Calculated properties

CNH on Ru(10-15) by rev-vdW-DF2 → shortest bond from adsorbate C to surface Ru 2.04 Å, shortest bond from adsorbate N to surface Ru 2.16 Å, C-N bond length within the adsorbate 1.39 Å, N-H bond length within the adsorbate 1.03 Å
amorphous Al2O3 surface with an OH density of 7.2 nm⁻², reaction [C6H6N]* + Mo(CO)6 → [C6H6N]Mo(CO)5* + CO at a full inhibitor layer of aniline (bound by aniline + OH* → C6H6N* + H2O; 4.5 per nm²), 1.11 nm² cell, gas at 10 Pa by transition-state theory on HSE06-D3(BJ)//r2SCAN+rVV10 (remark: not checked against measurements; from a constrained structure, not a true saddle; one patch of a glass that a learned potential made; the final products' energy is unknown; the slab has a lower form; with estimated vibrations) → log10 of the net rate per site in s⁻¹, ignoring competing reactions (150 °C) -73.1, log10 of the net rate per site in s⁻¹, ignoring competing reactions (250 °C) -59.2, log10 of the net rate per site in s⁻¹, ignoring competing reactions (350 °C) -49.7
gas-phase reaction Ru(guan)3 → Ru(guan)2 + guan, guan: N,N'-diisopropyl-2-dimethylamidoguanidinato by ωB97M(2)//PBE0-D3(BJ) (remark: not checked against measurements) → bond dissociation enthalpy at 298 K 285.2 kJ/mol
gaseous SiCl4(NHMe2), name: tetrachloro(dimethylamine)silicon by ωB97M-V//ωB97X-D3(BJ) → change in the cation's energy on relaxing from the neutral's geometry (the cation is in loosely held pieces) -2.16 eV
amorphous Ga-Zn oxide (Ga:Zn = 5:1), Ga atom (bonded to 4 O and 1 H; to 5 O without the defect; 1.73 Å from the defect) at an O vacancy holding two H (charge 0; as two H on metals; the missing O was bonded to 3 Ga; nearest metals Ga at 1.6 Å, Ga at 2.0 Å, Ga at 2.1 Å, Ga at 3.5 Å and Ga at 3.5 Å) by HSE06 on r2SCAN geometries (remark: such values missed their lab check; a learned potential made the glass) → quadrupole coupling C_Q of ⁷¹Ga -11.3 MHz
SiO2(101) (α-cristobalite, 4.9 single silanols/nm²), band of the Si-O stretch of OH bonded to Si (mixed with the bend of OH bonded to Si; motion of the slab's own bonds; 5 modes per cell) at the reacting site before the step O-H* + HfBr4 → O-HfBr3* + HBr, 1.6 nm² cell by rev-vdW-DF2 (remark: not checked against measurements) → infrared intensity (per cell, field normal to the surface) 260 km/mol
single Ru adatom on a (1×1) Ru monolayer on Ir(111) by transition-state theory on PBEsol with r2SCAN+rVV10's prefactor (remark: not checked against measurements; the added element's arrangement is assumed) → rate per path of hopping in the easiest direction (25 °C) 590 s⁻¹, rate per path of hopping in the easiest direction (100 °C) 53000 s⁻¹, rate per path of hopping in the easiest direction (250 °C) 9e+06 s⁻¹, rate per path of hopping in the easiest direction (400 °C) 1.6e+08 s⁻¹
ligand redistribution SiBr4(g) + AlH3(g) → SiHBr3(g) + AlH2Br(g) by transition-state theory with Eckart tunneling on CCSD(T)//ωB97X-D3(BJ) (remark: not checked against measurements; overstated, as the saddle lies below the reactants; its basis overbinds saddles with such heavy atoms, so the barrier is probably too low) → log10 of the rate constant in cm³ molecule⁻¹ s⁻¹ (100 °C, high-pressure limit) -14.8, log10 of the rate constant in cm³ molecule⁻¹ s⁻¹ (200 °C, high-pressure limit) -14.5, log10 of the rate constant in cm³ molecule⁻¹ s⁻¹ (300 °C, high-pressure limit) -14.3, log10 of the rate constant in cm³ molecule⁻¹ s⁻¹ (400 °C, high-pressure limit) -14.1
Si(110) with a monolayer of F (one on each outermost Si atom), etch step (*Si)(*SiF)SiF2 + HF(g) → (*Si)SiF3 + *SiHF (HF breaking the Si-Si chain bond; once the site has reacted with 1 F2), 1.25 nm² cell by r2SCAN+rVV10 → Si-F distance at the transition state (a bond that the reaction forms) 1.84 Å, Si-H distance at the transition state (a bond that the reaction forms) 1.84 Å, F-H distance at the transition state (a bond that the reaction breaks) 1.16 Å, Si-Si distance at the transition state (a bond that the reaction breaks) 2.65 Å, lower bound on the transition state's imaginary frequency 986 cm-1
clean (010) face of orthorhombic NiSi (Pnma, shortest axis b), Cl atom (bonded to Si of the surface; one of 2 alike) of reacted Cl2 (split into 2 × Cl (on Si)), coverage 0.89 per nm² by RPBE ΔSCF on r2SCAN+rVV10 geometries (remark: its lab check passed, but had no case like this; the thin slab distorts; the surface is metastable, as it has a lower form; other products may be lower) → core-level Cl 2p3/2 binding energy (from the Fermi level, calibrated to one measured line) 198.63 eV
low-density amorphous InGaZnO4 (5.53 g/cm³), Ga atom (bonded to 4 O at 1.83 to 1.93 Å), defect-free, quenched sample 3 by LAK on r2SCAN geometries (remark: such values missed their lab check; a learned potential made the glass; the sign means little, as η is near 1) → quadrupole coupling C_Q of ⁷¹Ga -15.6 MHz
junction of two Si-terminated CaF2-type CoSi2(111) electrodes separated by a layer of O with an areal density of 3.3 atoms nm⁻², listed from the bottom up, close-packed rows parallel, the two leads aligned by RPBE (remark: the same calculation in r2SCAN missed its lab check; an idealized interface; a lower structure may exist) → work of separation (at the weakest cut) 2.07 J/m²
gas-phase reaction SbCl2(NCO) → SbCl2 + NCO by PBE0-D3(BJ) → Sb-N distance to the leaving ligand in the reactant 2.011 Å, total Wiberg-Mayer bond order to the leaving ligand 0.76, relaxed force constant of the bond that breaks 258 N/m, Bader charge on the leaving ligand in the reactant -0.60 e, electronic dissociation energy to unrelaxed fragments 334 kJ/mol
Co (P63/mmc), cleavage through a sheet of Sc on Co sites in the (0001) plane, 4.78 Sc per nm² or 1 per 4 primitive cells of the plane, neutral cell, cut between atomic planes 1.98 Å apart by DFT-PBEsol → largest atomic magnetic moment (at a rigid opening of 2.2 Å) 1.81 μB, largest atomic magnetic moment (rigidly separated, far apart) 1.80 μB
RhCl(PF3)* decomposition to RhCl* + PF3* on an Si-terminated MnP-type RhSi(011) slab with axes labelled so that b < a < c by RPBE//rev-vdW-DF2 (remark: a much lower path may exist) → activation barrier from the adsorbed reactant 1.40 eV
β-Si3N4 (P63/m), Hg on the Si site, net spin 2 μB at charge 0 and 1 μB at charge -1 by DFT-HSE06 (remark: from an extrapolated curve; such barriers missed their lab check, and real ones can be far lower) → classical capture barrier from the configuration-coordinate curves (hole capture at charge -1) 0.09 eV
titanium nitride (TiN) (Fm-3m), free-standing 0.64 nm thick (100) film, 3 atomic layers, with 5.6 Cl atoms/nm² adsorbed in an ordered layer on the top face, 300 K, current along [001] by DFT-r2SCAN (remark: not checked against measurements) → ballistic conductance per width 6.85 G₀/nm, ballistic conductance per cross-sectional area 0.835 ×10¹⁵ S/m², ratio to the bulk's ballistic conductance per area 0.742, ratio to the bulk's conductivity (at the same constant relaxation time) 0.615, ratio to the clean film's ballistic conductance (along the same crystal direction) 0.780
gaseous C2F3Cl, name: chlorotrifluoroethylene by ωB97X-D3(BJ) → shortest C-F bond length 1.314 Å, longest C-F bond length 1.332 Å, C-C distance 1.323 Å, C-Cl bond length 1.698 Å
Sc (P63/mmc), I3 (T2) stacking fault on (0001) by LDA on r2SCAN geometries (remark: not checked against measurements) → fault energy 135 mJ/m²
amorphous Ga-Zn oxide (Ga:Zn = 2:1), Ga atom (with a share of the trapped electrons; neighbours O at 1.94, 1.97, 1.97 and 2.09 Å; nearest metal Ga at 2.41 Å; 2.52 Å from the defect) at interstitial H (charge -1; as a hydroxyl; nearest metals Ga at 2.5 Å, Ga at 2.5 Å, Zn at 2.9 Å, Ga at 3.0 Å and Ga at 3.2 Å) by LAK on r2SCAN geometries (remark: such values missed their lab check; a learned potential made the glass; metals trap two of the electrons, and in HSE06 such forms are almost never as stable as charge +1; includes a lasting rearrangement of the glass; the sign means little, as η is near 1) → quadrupole coupling C_Q of ⁷¹Ga -29.6 MHz, field-gradient asymmetry η 0.99
anatase TiO2 (001) (bulk I41/amd, free-standing slab, 6 cation layers), 2×2 cell, with 1 × (3 O replaced by 2 N) on each face per 57 Å² cell by one-shot HSE06 on r2SCAN+rVV10 orbitals and geometries (remark: not checked against measurements; one-shot gaps come out too wide in this compound; the k-mesh can miss a band edge) → electron affinity (mean of both faces) 3.80 eV, computed band gap (counting any surface states) 3.39 eV
reaction dmap* → CH3CHCH2N(CH3)CH3* + O* on Al-terminated θ-CuAl2(001), dmap: 1-dimethylamino-2-propoxide by rev-vdW-DF2 (remark: not checked against measurements) → reaction energy (each species adsorbed separately) -1.30 eV
Mn-substituted Pbca ZrO2 (antipolar orthorhombic), Mn/(all cations) = 6.25%, compensating O vacancy site fraction = 3.12%, stress-free, one quasi-random Zr30Mn2O62 cell by DFT (LDA) (remark: not checked against measurements) → energy relative to the polar Pca21 phase -10.0 meV per formula unit
pre-reaction complex of the gas-phase ligand exchange NbI5 + SiH3N(CH3)2 → Nb(N(CH3)2)I4 + SiH3I, singlet by ωB97X-D3(BJ) → Si-I distance (bond that the reaction forms) 3.42 Å, Si-I Mayer bond order (bond that the reaction forms) 0.08